- NaNiSO₄F [C2/c], Ca-on-Na substitution, 1 in every 4 substituted: WC (remark: not the ground state) theoretical gap between filled and empty levels 0.000 eV
- Pb₅Sn₂Se₇ (lead tin selenide) [P1̄], Bi-on-Sn substitution, 1 in every 4 substituted: HSE06 theoretical gap between filled and empty levels 0.000 eV
- Ge₇C [Imm2], neutral Ge vacancy (site 5 of 7), 32 atoms per supercell: r²SCAN theoretical gap between filled and empty levels 0.000 eV
- InSiTe3 [P-31m], Bi substituting for Si, 25% Bi: HSE06+D3(BJ) (remark: doubtful: a hybrid seldom loses a moment, so this one has probably kept a false state from its start) theoretical gap between filled and empty levels 0.000 eV, net spin moment of the cell 0.000 μB, largest spin moment on one atom 0.000 μB
- In₆TeS₃Se₂ [P3m1]: PBEsol theoretical gap between filled and empty levels 0.000 eV
- ordered Cd₀.₂₅Zn₀.₇₅S₀.₇₅Se₀.₂₅ [Pma2], neutral Zn vacancy (next to 2 S and 2 Se), 32 atoms per supercell: HSE06 theoretical gap between filled and empty levels 0.000 eV
- HfZrTiPdNi₃As₄ [P1], P-on-As substitution (5-fold site), 1 in every 12 substituted: HISS+SOC theoretical gap between filled and empty levels 0.000 eV
- CuTiO₃ (copper titanium oxide) [P1̄], neutral Ti vacancy, 30 atoms per supercell: HSE12s theoretical gap between filled and empty levels 1.578 eV, net spin moment of the cell 0.000 μB, largest spin moment on one atom 0.824 μB
- SnSSe [P3m1], P-on-Se substitution (site 4 of 4), P doping level: 8.33%: Hartree-Fock theoretical gap between filled and empty levels 0.000 eV
- InGa₅Sb₆ (indium gallium antimonide) [R3], neutral Sb vacancy (site 2 of 4), 24 atoms per supercell: HSE06 theoretical gap between filled and empty levels 0.000 eV
- Zn₂SnSi₂O₈ [C2/m], neutral Sn antisite on the Zn site, 26 atoms per supercell: HISS theoretical gap between filled and empty levels 2.330 eV
- InGa6Sb7 [P1], neutral Sb vacancy (site 3 of 7), 28-atom cell: PBEsol theoretical gap between filled and empty levels 0.000 eV
- WO₃ (tungsten oxide) [Pbcn], Hf-on-W substitution, 1 in every 8 substituted: B3PW91 theoretical gap between filled and empty levels 0.000 eV
- chalcopyrite CdGeAs₂, Re-on-Ge substitution, 1 in every 8 substituted: AM05 theoretical gap between filled and empty levels 0.000 eV
- Ga₇P₃AsSb₃ [Cm], neutral O at an interstitial site, 42 atoms per supercell: HSE06 theoretical gap between filled and empty levels 0.047 eV
- In₂AlBSb₄ [Pmm2], Sn-on-In substitution, 1 in every 8 substituted: r²SCAN theoretical gap between filled and empty levels 0.000 eV